{"compound": "clean Mo(110)", "system": "MoOCl4 adsorbed on a full inhibitor layer of butanal (bound by butanal → C4H7O* + ½ H2; 5.9 per nm²), less one molecule per cell,, surface cell area 1.54 nm², p = 10 Pa", "method": "transition-state theory on r²SCAN+rVV10", "remark": "not checked against measurements; it binds more strongly between the inhibitors; the adsorbed precursor is ionized, so this holds only at about one per cell; with estimated vibrations", "log10(θ) at adsorption-desorption equilibrium for the intact molecule, 400 °C, reactions ignored": 0.0}
{"compound": "H_i in the interfacial region of Si4O5N2 on Si(001)", "system": "depth 0.9 Å in Si (interface 1), bonded to 1 N in charge state +1 and to 1 Si in charge state -1", "method": "r2SCAN", "remark": "one site in one model; a lower state of another sort isn't counted; its depth differs with its charge; the same calculation in HSE06 missed its lab check", "defect effective U parameter centered on charge state 0 [eV]": -1.18}
{"compound": "amorphous InGaZnO4", "system": "O atom (neighbours Ga at 1.94 Å (which has 5 O), In at 2.28 Å (6 O), In at 2.33 Å (5 O), Zn at 2.34 Å (5 O), In at 2.43 Å (6 O)), defect-free, quenched sample 6", "method": "r²SCAN ΔSCF", "remark": "not checked against measurements; a learned potential made the glass", "O 1s binding energy relative to the average for oxygen in the defect-free film [eV]": -0.15}
{"compound": "freestanding HfO2 membrane with (011) faces and 8 cation layers, derived from the polar oIII polymorph (Pca2_1)", "system": "polar axis ∥ c, 3 O_ads (peroxide)/37 Å² on each face", "method": "r²SCAN+rVV10", "remark": "not checked against measurements", "polar displacement in the middle of the film as a fraction of the bulk value, along the bulk displacement direction [%]": 61, "magnitude of the in-plane cation–anion polar displacement at the film center [Å]": 0.188, "polar displacement of cations relative to anions at the film center, toward the positive surface [Å]": 0.059}
{"compound": "α-cristobalite SiO2(101) with 4.9 single silanols per nm²", "system": "etch step H(g) → H (on its neighbour O), with none of the surface's bonds parted (the first reaction of H• near the Si-O back bond of (*O)2(*S)SiF; S in place of one of the site's O neighbours), 1.63 nm² cell", "method": "RPBE//r²SCAN+rVV10", "remark": "not checked against measurements", "energy of adsorption before the reaction step (negative if bound) [eV]": 0.05, "E(product) − E(separated reactants) [eV]": 0.83}
{"compound": "amorphous InGaO_x (In/Ga = 1/1)", "system": "mean spectrum of 32 random O atoms, undefected, smeared by 1 eV, with the energy correction that puts the ZnO peak at its measured position", "method": "r²SCAN with half a core hole", "remark": "such values missed their lab check; a learned potential made the glass", "O K-edge onset energy (σ = 0.25 Mb) [eV]": 531.84, "O K-edge absorption centroid position in the 528–548 eV window [eV]": 538.83, "photon energy of the 1st of 2 absorption maxima at the oxygen K edge [eV]": 535.0, "energy position of oxygen K-edge XANES peak 2 of 2 [eV]": 538.1}
{"compound": "the reaction CH2C(O)CHCC(C)CC* → CHC(O)CHCC(C)CC* + H* on Ru(10-11)", "method": "optB88-vdW//rev-vdW-DF2", "remark": "the same calculation in rev-vdW-DF2 missed its lab check", "energy barrier for the surface reaction from the adsorbed initial state [eV]": 0.67}
{"compound": "O3 adsorbed on TiN(111), with a full layer of O in the places of the next N, and H on one O in three", "system": "coverage 1.08 per nm², intact", "method": "vdW-DF2", "remark": "not checked against measurements; an idealized termination; at best metastable, as a reacted form is lower in r2SCAN+rVV10; a bond of the surface opens", "E_ad (negative values indicate attraction to the surface) [eV]": -4.14}
{"compound": "gas-phase dissociation Zr(NMe2)2(OH)2⁻ → Zr(NMe2)2(OH)⁻ + OH", "method": "ωB97M-V//ωB97X-D3(BJ)", "remark": "not checked against measurements; the ion is at best metastable", "0 K dissociation energy [eV]": 4.81}
{"compound": "gallium antimonide", "method": "PBEsol (partly with r²SCAN force constants) + Boltzmann transport (3- and 4-phonon scattering)", "remark": "the host's gap nearly or wholly closes in this functional; only informally compared with measurements", "κ_L (300 K, isotopically pure) [W/m·K]": 30.8}
{"compound": "removal of the CH3N(CH3)CH2CHN(CH3)CH3 ligand from adsorbed Co(CH3N(CH3)CH2CHN(CH3)CH3) on Co(0001) to form Co* + CH3N(CH3)CH2CHN(CH3)CH3*", "method": "rev-vdW-DF2", "stretched Co-N bond length in the TS geometry (bond breaking) [Å]": 2.88, "TS imaginary mode frequency with a frozen slab (absolute value) [1/cm]": 62, "net Bader charge of the adsorbate at the transition state [e]": -0.22, "ZPVE correction to the forward barrier height [eV]": -0.06}
{"compound": "clean α-Al2O3(0001) surface", "system": "reaction Al* + 3 HCl(g) + TMEDA(g) → Al vacancy holding 3 H + AlCl3(TMEDA)(g) (TMEDA = tetramethylethylenediamine) at a top Al atom (originally bonded to 3 O), in-plane supercell area: 1.37 nm2", "method": "RPBE//r²SCAN+rVV10", "remark": "not checked against measurements", "net reaction energy per atom removed [eV]": -2.12}
{"compound": "cubic InLi2Pd", "space_group": "F-43m, no. 216", "system": "monocrystalline with (111) top facet, current flow along [10-1], zero surface specularity", "method": "r²SCAN + a Boltzmann size-effect model", "remark": "not checked against measurements; its bulk resistivity comes from a calculation that missed its lab check", "square-wire resistivity at 295 K and 5 nm linewidth [μΩ cm]": 26.9, "square-wire resistivity at 295 K and 10 nm linewidth [μΩ cm]": 17.4, "square-wire resistivity at 295 K and 20 nm linewidth [μΩ cm]": 12.6}
{"compound": "silicon", "system": "Sr substitutional (SrSi)", "experiment": "Si (Fd-3m): defect level below the conduction band = 0.62 eV (for Sr, donor)", "method": "G0W0@r²SCAN + r²SCAN relaxation energies", "remark": "not converged with the cell's size; a charge may not be stable; not checked against measurements", "(+/2+) thermodynamic transition level above the valence band edge [eV]": 0.06, "(0/+) thermodynamic transition level above the valence band edge [eV]": 0.62, "(-/0) thermodynamic transition level above the valence band edge [eV]": 0.92}
{"compound": "intact Al–O bond near the amorphous Al2O3/amorphous InGaZnO4 interface", "system": "0.8 Å into the amorphous Al2O3 from interface 2, total charge 0, reaction: Al-O + H2 → Al-H + H-O", "method": "HISS", "remark": "one path at one site in one model; the end is hardly a minimum; not checked against measurements", "barrier height for the reverse reaction [eV]": 0.03, "ΔE_rxn [eV]": 0.66}
{"compound": "amorphous In-Ga oxide (In:Ga = 3:1)", "system": "In atom (bonded to 5 O; to 6 O without the defect; 3.50 Å from the defect) at interstitial H (charge -1; as H on metal; nearest metals In at 1.8 Å, In at 2.0 Å, Ga at 2.4 Å, In at 2.9 Å and In at 3.5 Å)", "method": "LAK on r²SCAN geometries", "remark": "such values missed their lab check, which had only other elements; a learned potential made the glass; usually not the lowest form at this charge; includes a lasting rearrangement of the glass", "C_Q (e²qQ/h) of ¹¹⁵In [MHz]": -180}
{"compound": "hexagonal silicon carbide", "space_group": "P6_3mc, no. 186", "system": "C vacancy at the threading edge (a-type) dislocation, 4H crystal, dislocation running along [0001], b = 1/3⟨11-20⟩, plane of glide (1-100), energetically preferred core of those found, line coverage of one defect per 10.1 Å", "method": "r2SCAN", "remark": "this method missed its lab check in Si; may not be converged with the cell's size; a better reconstructed core would probably bind less", "dislocation binding energy for a Fermi level 0.69 eV above the valence band maximum, positive if attractive [eV]": 4.12, "dislocation binding energy for a Fermi level 1.38 eV above the valence band maximum, positive if attractive [eV]": 5.32}
{"compound": "gas-phase dissociative ionization e⁻ + Me2NNH2 → CH3NNH2 + CH3⁺ + 2 e⁻", "system": "parent molecule: 1,1-dimethylhydrazine", "method": "B2GP-PLYP-D3(BJ)//ωB97X-D3(BJ)", "remark": "this method's mean absolute error is over its lab check's limit", "thermochemical threshold at 0 K [eV]": 12.37}
{"compound": "polar orthorhombic (Pca21) ZrO2 with Ca on 3.12% of the cation sites and compensating vacancies on 1.56% of the O sites", "system": "(001) film with ε_xx = ε_yy = -2% in the film plane, one Zr31CaO63 SQS supercell, homogeneous reversal via space group Pbcm, O atoms traversing the cation planes", "method": "r²SCAN+rVV10", "mean anion–cation relative displacement [Å]": 0.691, "path-averaged Z* per anion [e]": -1.94}